First-principles data

DFT (r2SCAN) gives CaReBr5Cl [P1] (on the lattice of CaMnBr5Cl) a magnetization M of 0.38 μB per atom.